First-principles data

Within ωB97M-V//ωB97X-D3(BJ), gaseous SbF2 (name: antimony difluoride) is found to have a Sb 5p weight in the hole orbital created by vertical ionization of 86 %, a F 2p weight in the hole orbital created by vertical ionization of 11 % and an RMS radius of the orbital vacated by vertical ionization of 1.6 Å. An ordered monolayer of the sulfonic acid C18H38O3S (R-SO3H → RSO3* + ½ H2, R = octadecyl) on bare Cu(100) (3.94 molecules per nm², 1 per cell) was studied in rev-vdW-DF2, where its N<sub>gauche</sub> in the tails equals 0 per cell, its average number of bonds between adsorbate and surface, N<sub>b</sub> equals 3 per molecule and its mean bonding distance between oxygen in the molecule and copper in the surface equals 2.08 Å.